{"formula": "EuCuGa3", "sg": "I4mm", "case": "Pb substituting for Ga (5-fold site), 1 in 15", "xc": "PBEsol", "remark": "not the ground state", "substitutional energy [eV]": 0.90}
{"formula": "Sc2GeS", "sg": "R-3m", "case": "N_S, 1 in 7", "xc": "HSE06", "substitutional energy [eV]": 2.06}
{"formula": "Hf4TaSe10", "sg": "P-3m1", "case": "As substituting for Se (site 1 of 5), 1 in 40", "xc": "optB88-vdW", "remark": "doubtful: it includes the strain energy of another functional's geometry", "substitutional energy [eV]": 2.03}
{"formula": "TaVO5", "sg": "Pnma", "case": "Re_Ta, 1 in 4", "xc": "GAM", "remark": "doubtful: it includes the strain energy of another functional's geometry", "substitutional energy [eV]": 5.23}
{"formula": "TiFe4In", "sg": "F-43m", "case": "W substituting for Ti, 1 in 4", "xc": "BEEF-vdW", "remark": "doubtful: it includes the strain energy of another functional's geometry", "substitutional energy [eV]": 1.55}
{"formula": "Ca2CuGa3Al4", "sg": "C222", "case": "Hg substituting for Ga (5-fold site), 1 in 9", "xc": "HSE06", "substitutional energy [eV]": 0.07}
{"formula": "CaAu2In", "sg": "Fm-3m", "case": "Hg substituting for Au, 1 in 16", "xc": "LDA", "remark": "doubtful: it includes the strain energy of another functional's geometry", "substitutional energy [eV]": 0.11}
{"formula": "Sc3CuZn3Si2", "sg": "P31m", "case": "Ga_Si, 1 in 6", "xc": "PBEsol", "substitutional energy [eV]": 0.42}
{"formula": "PtCu2Zn3", "sg": "P-3m1", "case": "Mg_Zn (next to 7 Cu, 1 Pt and 6 Zn), 1 in 18", "xc": "r2SCAN", "substitutional energy [eV]": -0.11}
{"formula": "Cs2LiBiCl6", "sg": "Fm-3m", "case": "Pb_Bi, 1 in 4", "xc": "PBEsol", "substitutional energy [eV]": 0.93}
{"formula": "Pt2CuAl", "sg": "P4/mmm", "case": "Fe_Al, 1 in 8", "xc": "r2SCAN", "substitutional energy [eV]": 1.87}
{"formula": "CuAlSSe", "sg": "I212121", "case": "Sn_Al, 1 in 8", "xc": "r2SCAN", "substitutional energy [eV]": 2.78}
{"formula": "φ-AgIn2", "sg": "I4/mcm", "case": "Na substituting for In, 1 in 16", "xc": "r2SCAN+D3(BJ)-ATM+SOC", "remark": "doubtful: it includes the strain energy of another functional's geometry", "substitutional energy [eV]": -0.35}
{"formula": "Pd2Bi", "sg": "P-62m", "case": "Ni_Pd (13-fold site), 1 in 18", "xc": "MACE-MPA-0 (machine-learned potential)", "substitutional energy [eV]": 0.95}
{"formula": "RuCuAl2", "sg": "Fm-3m", "case": "Cd substituting for Al, 1 in 16", "xc": "SOGGA", "substitutional energy [eV]": 1.64}
{"formula": "hexagonal WSi2", "sg": "P6222", "case": "As_Si, 1 in 18", "xc": "rev-vdW-DF2", "remark": "doubtful: it includes the strain energy of another functional's geometry", "substitutional energy [eV]": 1.78}
{"formula": "Cd5Hg3Se2Te6", "sg": "Pmm2", "case": "Br_Te (site 2 of 4), 1 in 12", "xc": "PET-OMat-S (machine-learned potential)", "substitutional energy [eV]": -0.53}
{"formula": "EuNbO4", "sg": "C2/c", "case": "Hf_Eu, 1 in 4", "xc": "PET-OMat-S (machine-learned potential)", "substitutional energy [eV]": -2.83}
{"formula": "Ca5Ir3O12", "sg": "P-62m", "case": "Hf_Ir, 1 in 6", "xc": "r2SCAN", "remark": "doubtful: two programs disagree under PBEsol", "substitutional energy [eV]": -7.98}
{"formula": "OsGa2", "sg": "Fddd", "case": "Cd_Ga, 1 in 24", "xc": "r2SCAN+D3(BJ)+SOC", "remark": "doubtful: it includes the strain energy of another functional's geometry", "substitutional energy [eV]": 2.00}
{"formula": "stannite Cu2CoSnS4", "case": "Pb_Cu, 1 in 8", "xc": "r2SCAN", "substitutional energy [eV]": 1.68}
{"formula": "Bi2O2Se", "sg": "I4/mmm", "case": "Fe_Bi, 1 in 10", "xc": "r2SCAN+rVV10", "substitutional energy [eV]": 0.81}
{"formula": "RbK2Mn2F7", "sg": "I4/mmm", "case": "Fe substituting for Mn, 1 in 4", "xc": "HSE06", "remark": "not the ground state", "substitutional energy [eV]": 0.92}
{"formula": "Cr23C6", "sg": "Fm-3m", "case": "Cd substituting for Cr (4-fold site), 1 in 23", "xc": "PBEsol", "substitutional energy [eV]": 1.89}
{"formula": "Pd2B", "sg": "Pnnm", "case": "Cu substituting for Pd, 1 in 16", "xc": "MACE-MPA-0 (machine-learned potential)", "substitutional energy [eV]": 1.07}
{"formula": "BaPdGeSi2", "sg": "I4mm", "case": "In substituting for Ge, 1 in 5", "xc": "HSE06", "remark": "doubtful: it includes the strain energy of another functional's geometry", "substitutional energy [eV]": 0.22}
{"formula": "Ge2S3Se", "sg": "Cm", "case": "Te substituting for Se, 1 in 6", "xc": "r2SCAN+D3(BJ)", "substitutional energy [eV]": 0.53}
{"formula": "MgHfIr2", "sg": "P4/mmm", "case": "Cd substituting for Mg, 1 in 8", "xc": "r2SCAN", "substitutional energy [eV]": 1.12}
{"formula": "ScCuGa2", "sg": "Cmcm", "case": "Pt_Cu, 1 in 8", "xc": "r2SCAN", "substitutional energy [eV]": -1.78}
{"formula": "Au2SnBi", "sg": "P-6m2", "case": "Si substituting for Bi, 1 in 8", "xc": "r2SCAN", "substitutional energy [eV]": 0.44}
{"formula": "SnTe2", "sg": "P63mc", "case": "I_Te (site 1 of 2), 1 in 16", "xc": "rVV10", "remark": "doubtful: it relaxed to a cell whose proportions differ from the given one's by over 8%", "substitutional energy [eV]": -0.91}
{"formula": "α-Ti3AlC2", "case": "Sb_Ti (3-fold site), 1 in 24", "xc": "PET-OMat-S (machine-learned potential)", "substitutional energy [eV]": 4.32}